Simulation summary

At the r²SCAN level, V2NiPt5 (space group Pbam) shows an average Bader charge of V of 1.37 e, an average Bader charge of Ni of 0.19 e and an average Bader charge of Pt of -0.59 e.

At the r²SCAN level, La₂YPd₂AgIn₃ (space group #38) shows an elastic constant C44 of 30.0 GPa, an elastic constant C55 of 37.9 GPa and an elastic constant C66 of 46.9 GPa.

At the r²SCAN level, Cs₂Li₄BiSb (space group #25) shows an E_g (r2SCAN, no SOC) of 1.04 eV.

According to r²SCAN+rVV10, SrLa₃Te₄ (space group #65) (remark: metallic, and in good metals electrons carry most of the heat) has a bulk-to-shear modulus ratio of 1.99, a compressional wave velocity of 3.84 km s⁻¹, a transverse sound velocity of 2.10 km s⁻¹, a Debye sound velocity v_D of 2.35 km s⁻¹, a Debye temperature θ_D of 215 K and a κ_ph,min of 0.42 W/mK.

According to r²SCAN, Hf₃ZnO (space group #63) has an unscreened Drude ħω_p of 3.81 eV, a lowest principal unscreened plasma frequency of 2.24 eV, a first (lowest) plasmon energy of 16.23 eV, a solar absorptance of an opaque sample of 47 %, a daylight transmittance of a 10 nm film of 28 % and a hyperbolic window width of 0.00 eV.

According to r²SCAN, Lu2CuB4O10 (space group P21/c) has a modulus of rigidity of 121 GPa, a tensile modulus of 305 GPa, a transverse contraction ratio of 0.26, a density of 6.82 g/cc, a bulk modulus under hydrostatic loading of 207 GPa and a universal anisotropy index (5G_V/G_R + K_V/K_R − 6) of 0.10.

At the r²SCAN level, Pt₈ZnAl₂ (space group #12) shows a theoretical band gap of 0.00 eV.

According to r²SCAN, Ba₅Al₂Si₇ (space group #12) has an average Bader charge of Ba of 1.20 e, an average Bader charge of Al of 1.29 e and an average Bader charge of Si of -1.23 e.

According to r²SCAN, Ti2V3Si4 (space group P21/c) has an elastic constant C44 of 109 GPa, an elastic constant C55 of 108 GPa, an elastic constant C66 of 139 GPa, an elastic constant C15 of 1.8 GPa, an elastic constant C25 of -6.3 GPa and an elastic constant C35 of -4.5 GPa.

At the r²SCAN+rVV10 shifted to the HSE06 gap level, C₅H₆NO₃P (space group #33) shows a direct absorption onset at α = 1 μm⁻¹ of 4.85 eV, a theoretical absorption threshold measured from the band-gap energy of 0.14 eV, a direct absorption onset at α = 10 μm⁻¹ of 5.20 eV, a direct contribution to the absorption coefficient at 589 nm of 0.00 per μm and a maximum theoretical PV efficiency for a 0.5-micrometer-thick absorber (direct absorption only) of 0.0 %.

At the r²SCAN+U+rVV10 level, FrWCl₆ (space group #15) shows an a-axis hole mass m_h,a of 4.0 m₀ and a m_h* (∥ b) of 9.4 m₀.

According to r²SCAN, Ba₅Ca₂Ta₃O₁₅ (space group #87) has a NN Ta–O separation of 1.91 Å, a NN Ca–O separation of 2.26 Å and a NN Ba–O separation of 2.79 Å.